Computed values

decomposition of surface-bound CH3C(O)CHCCHCH to surface-bound CH3C(O)CHCCHC and hydrogen adatom on Ir(111) by RPBE//rev-vdW-DF2 (remark: not checked against measurements) → reaction energy E_rxn, non-interacting separate adsorbates 0.09 eV
hydroxylated monoclinic ZrO2(-111) facet bearing 4.5 bridging OH groups per square nanometer, reaction O-H* + HfCp2Me2 → O-Hf(C5H5)2Me* + CH4 (HfCp2Me2 = bis(cyclopentadienyl)dimethylhafnium), at a gas pressure of 10 Pa, in a 1.33 nm² simulation cell by transition-state theory on HSE06-D3(BJ)//r2SCAN+rVV10 (remark: r2SCAN+rVV10 missed its lab check on sticking probabilities; includes a rearrangement of the surface) → log10 of the net turnover frequency in s⁻¹ at 150 °C, neglecting competing reactions 4.1, log10 of the net turnover frequency in s⁻¹ at 250 °C, neglecting competing reactions 4.1, log10 of the net turnover frequency in s⁻¹ at 350 °C, neglecting competing reactions 4.0, log10 of the net turnover frequency in s⁻¹ at 450 °C, neglecting competing reactions 3.7
product-side complex on the gas-phase ligand-exchange pathway from MoO2Cl2 + SiH(CH3)3 to MoH(O)2Cl + SiCl(CH3)3, multiplicity = 1 by ωB97X-D3(BJ) → entropy relative to the separated reactants at 298 K and 1 bar -152.4 J/(mol K), net Hirshfeld charge on the first reactant moiety -0.12 e
cyclo[CH2CH2CH2CH2CH]* + * → cyclo[CH2CH2CH2CHCH]* + H* over W(110) by optB88-vdW//rev-vdW-DF2 (remark: the same calculation in rev-vdW-DF2 missed its lab check) → ETS − EIS, with the adsorbed reactant as initial state 0.22 eV
protolytic elimination of C2H6 from Al(C2H5)3 + N2H4 to form Al(NH2NH)(C2H5)2 in the gas phase by ωB97M-V//ωB97X-D3(BJ) → Eckart tunnelling factor κ at 100 °C for the highest TS 3.1, Eckart tunnelling factor κ at 200 °C for the highest TS 2.1, Eckart tunnelling factor κ at 300 °C for the highest TS 1.7, Eckart tunnelling factor κ at 400 °C for the highest TS 1.5
amorphous InGaZnO4 (cooled at 270 K/ps), O atom (bonded to 1 In, 2 Ga and 1 Zn at 1.89 to 2.24 Å), defect-free, quenched sample 2 by r2SCAN (remark: such values missed their lab check; a learned potential made the glass) → C_Q(¹⁷O) 1.78 MHz, asymmetry parameter of the nuclear quadrupole interaction 0.55
CuAu-I ordered In0.5Ga0.5As, P_i defect, alloy with ordered site occupancies, in the most stable geometry found along its diffusion pathway by HSE06 (remark: a rival form or path lies close; not checked against measurements) → lowest principal elastic dipole moment at charge +1 and EF = Ev (positive sign: defect expands the lattice) 4.2 eV, P2 (principal elastic dipole components ordered P1 ≤ P2 ≤ P3, positive = expansive), q = +1, EF = E_VBM 8.9 eV, highest elastic dipole principal value for the defect with charge +1, Fermi level at the top of the valence band (expansion positive) 18.7 eV
bixbyite In2O3 (Ia-3), F on O's site next to interstitial F, charge +1, spin 1/2, about C1 symmetry, nucleus: In with 6 O at 2.11 to 2.21 Å, 4.52 Å from the atom with the most spin by PBEsol on HSE06 geometries (remark: the isotropic part lacks core polarization) → indium-115 isotropic HFC constant -130 MHz, ¹¹⁵In dipolar hyperfine coupling T (A∥ = A_iso + 2T) 4.56 MHz
gas-phase DI channel e⁻ + CHF2CF2 → 2e⁻ + C2HF3⁺ + F, parent molecule: 1,1,2,2-tetrafluoroethyl radical by PBE0-D3(BJ)//ωB97X-D3(BJ) (remark: not checked against measurements) → minimum energy thermochemically required for the reaction at 0 K 12.37 eV
Si(110), with one H on each top Si atom, etch step (*Si)(*SiH)2SiH + HF(g) + H2O(g) → (*Si)(*SiH)2SiF + H2(g) + H2O(g) (HF replacing H, with H2O as the proton's relay), 1.25 nm² cell by r2SCAN+rVV10 → equilibrium length of the product's new Si-F bond 1.62 Å
non-defect Hf-O bond near the interface of a-In2O3 covered by a-HfO2, 2.0 Å into the amorphous HfO2 from interface 1, total charge 0, reaction: among the atoms of Hf-O + HF, a step that breaks In-O, In-O, In-O, In-O, In-O, Hf-O, Hf-O, Hf-F, Hf-O, Hf-O and Hf-F and forms In-O, In-O, In-O, In-O, Hf-O, Hf-O, Hf-F, Hf-F, Hf-O and Hf-O by RPBE + transition-state theory with a kT/h prefactor (remark: one path at one site in one model; a more direct path may be much lower; may include a change elsewhere in the stack; not checked against measurements) → log10 of the forward rate per second (at 125 °C) -5.2, log10 of the forward rate per second (at 400 °C) 2.4, log10 of the reverse rate per second (at 125 °C) 0.0, log10 of the reverse rate per second (at 400 °C) 5.5
Al(CH3CH(CH2)CH3)3 adsorbed on Al-terminated θ-CuAl2(001) precovered with 1.6 dmap per nm², 1.83 nm² cell, dmap: 1-dimethylamino-2-propoxide by optB88-vdW//rev-vdW-DF2 (remark: the same calculation in rev-vdW-DF2 missed its lab check on clean surfaces; an adsorbed state may be short-lived; only a state on top of the layer, and a chemisorbed one may have been missed; it may split as it lands) → Ead (negative = bound) -1.09 eV
gas-phase oxidative addition Ru(C2H5)Cp(CO) + SiH2Cl2 → RuH(SiHCl2)(C2H5)Cp(CO) by ωB97X-D3(BJ) → S(TS) − S(separated reactants) at 298 K and 1 bar on the singlet spin surface -160.8 J/(mol K), zero-point vibrational energy contribution to the enthalpy of activation from separated reactants along the singlet path 2.8 kJ/mol
bare tetragonal W2N(001), of the β-Mo2N type, reaction H2 → H* + H* (with one H going to the surface's N), 1.46 nm² surface unit cell by rev-vdW-DF2//r2SCAN+rVV10 (remark: r2SCAN+rVV10 missed its lab check on barriers; its electronic state is in doubt; the adsorbed molecule has a nearly broken bond; the slab has a lower form) → activation energy from the adsorbed state 1.26 eV
bare C54-TiSi2(001), C atom (bonded to 3 H and C; 2.9 Å above the adsorbate-free surface's top heavy atom) of intact adsorbed acetone, coverage 0.64 per nm² by RPBE ΔSCF on r2SCAN+rVV10 geometries (remark: its lab check passed, but had no case like this; the thin slab distorts; the surface is metastable, as it has a lower form) → C 1s BE (vs. EF, one-point calibration to experiment) 285.06 eV
bixbyite Y2O3(111) with a bridging hydroxyl coverage of 3.1 OH/nm², reaction O-H* + MoO2Cl2 → O-MoO2Cl* + HCl (first ligand exchange), surface cell area 1.94 nm² by ωB97M-V//r2SCAN+rVV10 (remark: r2SCAN+rVV10 missed its lab check on barriers; a higher saddle may lie on the way; a lower path may exist) → activation barrier relative to the adsorbed state 2.03 eV, ETS − E(separated reactants) -0.87 eV, reverse barrier height with respect to the products in their adsorbed state 0.53 eV